formula	space group	system	functional	calculated band-gap energy [eV]	measured
Cs3Bi2Br9	P-3m1	on the r2SCAN+rVV10 structure	B3LYP	3.53	band gap = 2.5 eV